{"compound": "wurtzite GaN", "system": "Fe dopant on a Ga site neighboring a B dopant on a Ga site (FeGa–BGa), charge +1, spin 3, about C1 symmetry, nucleus: Ga with 4 N at 1.93 to 1.95 Å, 3.16 Å from the atom with the most spin", "method": "PBEsol on HSE06 geometries", "remark": "a state with opposed spins is lower; not HSE06's ground state; the isotropic part lacks core polarization", "⁶⁹Ga isotropic hyperfine coupling [MHz]": -4.92, "dipolar hyperfine coupling T(⁶⁹Ga) (A∥ = A_iso + 2T) [MHz]": 1.02}